Crystal & Space group & System & Theory & Direction-averaged surface stress (tensile positive) [N/m] \\
\hline
YbGa2Al2 & I4/mmm & (101) surface, ending in half a plane of Yb over Al & DFT (r2SCAN) & 0.5 \\
(110) Ni3CdN surface & Pm-3m, no. 221 & outermost layer half a plane of Ni, subsurface NiCdN & DFT (r2SCAN) & 1.7 \\
(100) Fe5Al2Si surface & I4/mmm, no. 139 & outermost layer Fe5Al2Si, subsurface Fe5Al2Si & DFT (r2SCAN) & 1.7 \\
(100) SiTe2 surface & Ibam, no. 72 & outermost layer Te, subsurface Si & r²SCAN+rVV10 & -0.1 \\
D019 WIr3 & P63/mmc & (0001) surface, ending in WIr3 over WIr3 & DFT (r2SCAN) & 4.9 \\
(101) Ca5MgZn2 surface & I4/mcm, no. 140 & outermost layer half a plane of Ca, subsurface Ca and Zn & DFT (r2SCAN) & 0.2 \\
(001) Ba2SrRhO6 surface & C2/m, no. 12 & outermost layer half a plane of Sr, subsurface O & DFT (r2SCAN) & 1.0 \\
(20-1) NbAs2 surface & C2/m, no. 12 & outermost layer As, subsurface As and Nb & DFT (r2SCAN) & 0.8 \\